First-principles data

We ran LAK on r²SCAN geometries on a Zn atom (bonded to 4 O; 2.77 Å from the defect) at an O vacancy (charge +2; the missing O was bonded to 2 In and 1 Zn; nearest metals Zn at 2.8 Å, In at 2.9 Å, Zn at 3.2 Å, In at 3.3 Å and Ga at 3.6 Å) in InGaZnO4 in a low-density amorphous state at 5.53 g/cm³ (remark: such values missed their lab check; a learned potential made the glass) and found that its ⁶⁷Zn C_Q is 30.2 MHz. We ran RPBE on a near-interface C dangling bond with three Si neighbours in SiO2 on the polar 4H-SiC surfaces (0.8 Å into the 4H-SiC from interface 2, the C face, (000-1), of 4H-SiC against SiO2, total charge 0, reaction: C-H + H′2 → C-H′ + HH′) (remark: one path at one site in one model; the same calculation in HSE06 missed its lab check) and found that its initial-state energy relative to the isolated neutral passivated site and gas-phase H2 is 0.19 eV, its saddle-point energy measured from the neutral passivated site and a gas-phase H2 molecule at infinite separation is 3.74 eV and its product-state energy referenced to the isolated neutral passivated defect and gaseous H2 is 0.37 eV. We ran r²SCAN on r²SCAN+rVV10 geometries on the reaction B-N + HF → B-F + H-N of one molecule with one B-N bond in amorphous sp²-bonded BN (lowest found in a search over such bonds) (remark: the same calculation in r2SCAN+rVV10 missed its lab check on reaction energies; the glass is a bond-switching model) and found that its reaction energy relative to the gas-phase molecule and the pristine glass (negative = exothermic) is -3.64 eV. When Ru(10-11) slab with adsorbed cyclo[C(C(C)(CH))CCC(CH3)(O)CHCH] is calculated with RPBE//rev-vdW-DF2 (remark: the same calculation in rev-vdW-DF2 missed its lab check), the formation energy referenced to gas-phase CH4, H2O and H2 is 13.53 eV. When an O atom (bonded to 1 In and 2 Ga; 2.57 Å from the defect) at interstitial H (charge -1; as a hydroxyl; nearest metals Ga at 2.5 Å, Ga at 2.7 Å, In at 2.8 Å, In at 3.0 Å and Ga at 3.2 Å) in amorphous In-Ga-Zn oxide (In:Ga:Zn = 2:3:1) is calculated with r2SCAN (remark: such values missed their lab check; a learned potential made the glass; it may ionize in a larger cell; metals trap two of the electrons, and in HSE06 such forms are almost never as stable as charge +1; the sign means little, as η is near 1), the ¹⁷O quadrupolar coupling constant C_Q is 5.18 MHz and the quadrupolar asymmetry is 0.94. We ran r²SCAN+rVV10 on wurtzite GaN with Sc on 41.7% of the cation sites ((0001) film at -2% biaxial strain, one quasi-random Ga28Sc20N48 cell, uniform polarization reversal through the layered hexagonal structure) and found that its transition-state volume per cation is 22.86 Å³, its axial ratio c/a of the saddle-point configuration is 1.515 and its calculated electronic band gap (at the transition state) is 2.50 eV. When the attack of OH⁻ on Si(OH)3-CH2SiH3 (a cluster representing SiC or SiCO) with Si–C cleavage in water (2 additional explicit water molecules, 1 M etchant, associative mechanism) is calculated with LC-ωPBE-D3(BJ)/SMD//B3LYP-D4 (remark: this method missed its lab check), the reactant-complex free energy at 25 °C, referenced to the free reactants is -13.8 kJ mol⁻¹, the free energy of the Si–O bond-forming transition state TS1 relative to the isolated reactants at 25 °C is 45.7 kJ mol⁻¹, the G_rel of the intermediate (adduct, 25 °C, separated reactants as reference) is 25.5 kJ mol⁻¹, the free energy of the second transition state (Si–C bond breaking and hydrogen transfer) relative to the isolated reactants at 25 °C is 96.0 kJ mol⁻¹ and the free energy of the product complex with respect to the isolated reactants at 25 °C is -83.1 kJ mol⁻¹. When one H2O molecule in organosilicate glass (SiCOH) with 25% of its bridges as Si-CH2-Si (Si32C16O48H32 model) (passing through a ring of 9 Si, 1 C and 8 O at one periodic cell's bottleneck, centred 2.16 Å from the nearest atom of the undisturbed structure, closest contact 1.68 Å between H of the gas and O of the glass) is calculated with r²SCAN+rVV10 (remark: the glass is a bond-switching model), the jump length across the barrier is 5.2 Å, the max. net displacement of a matrix atom in the diffusion jump is 0.2 Å, the single-jump Ea from the less stable side (coarser settings) is 0.72 eV and the single-jump Ea from the more stable side (coarser settings) is 0.83 eV. When a free-standing (111) slab of polar orthorhombic (Pca21) Hf0.5Zr0.5O2 with 5 cation layers (polar axis c, Hf and Zr in alternate planes, in-plane lattice relaxed, with areas as cut, bare) is calculated with one-shot HSE06 on r²SCAN+rVV10 orbitals and geometries (remark: not checked against measurements; the k-mesh can miss a band edge), the bulk-based EA of the positively polarized surface is 1.20 eV and the bulk-referenced electron affinity (negative polarization face) is 3.30 eV. We ran r²SCAN on HSE06 geometries on the Si_N defect in β-N4Si3 (charge 0, spin 1/2, on the N site with 3 Si at a mean 1.73 Å, about C3h symmetry, nucleus: Si with 3 Si at 2.12 Å, part of the defect and with the most spin) (remark: this charge is never the stable one; the isotropic part lacks core polarization) and found that its Si-29 contact hyperfine constant is -109 MHz and its silicon-29 dipolar hyperfine coupling constant (A∥ − A_iso)/2 is -81.2 MHz. When slip by 1/3[1-100] on (0001) in Zr (space group P63/mmc) (under 2% tensile biaxial strain in the plane) is calculated with PBEsol on r²SCAN geometries (remark: not checked against measurements), the γus (normal relaxation only) is 276 mJ/m² and the γ-surface energy at the full slip vector, atoms relaxed only perpendicular to the slip plane is 225 mJ/m². When the reaction CF3* → CF2* + F* on Ir(211) is calculated with optB88-vdW//rev-vdW-DF2 (remark: not checked against measurements), the reaction energy E_rxn, non-interacting separate adsorbates is -0.78 eV. When the gas-phase conversion of TiF4 to Ti(SiCl3)F3 via silylation by SiHCl3 with release of HF is calculated with ωB97X-D3(BJ), the length of the newly formed Ti–Si bond in the first product is 2.53 Å, the Mayer bond order (MBO) of the newly formed Ti–Si bond in the first product is 0.92, the Hirshfeld atomic charge of titanium in product 1 is 0.65 e, the length of the newly formed H–F bond in the second product is 0.93 Å and the Mayer bond order of the new H-F bond in the second product is 0.97. We ran r²SCAN with a full core hole on an O atom (neighbours Ga at 1.93 Å (which has 4 O), Ga at 2.02 Å (4 O), Zn at 2.07 Å (5 O), In at 2.30 Å (5 O); 2.9 Å from the defect) at an O vacancy (charge +2; the missing O was bonded to 2 Ga and 1 Zn; nearest metals Zn at 2.2 Å, Ga at 2.3 Å, Ga at 2.6 Å, Zn at 3.3 Å and Zn at 3.5 Å) in amorphous In-Ga-Zn oxide (In:Ga:Zn = 1:2:1) (1 eV broadening, energy scale calibrated to ZnO's measured peak) (remark: such values missed their lab check; a learned potential made the glass) and found that its rising-edge energy at 0.25 Mb in the O K-edge absorption spectrum is 531.90 eV, its centroid energy of the O K-edge absorption spectrum between 528 and 548 eV is 538.57 eV, its O K-edge XAS peak position (1st of 2 peaks) is 534.5 eV and its absorption peak position E_peak at the O K edge (peak 2 of 2) is 540.8 eV. We ran ωB97M-V//ωB97X-D3(BJ) on the gas-phase dissociative ionization e⁻ + MoSF2 → MoF2 + S⁺ + 2 e⁻ (remark: not checked against measurements) and found that its thermochemical threshold Eth(0 K) is 14.89 eV. We ran PBEsol on B-doped Σ11 (113)[1-10] symmetric tilt grain boundary in bcc Mo (A = 0.99 nm² per solute) (remark: only its sign in r2SCAN was checked against measurements) and found that its solute-induced change in the work of separation per solute atom in the Rice-Wang model, solute staying where cleavage leaves it (negative = embrittling) is 0.90 eV.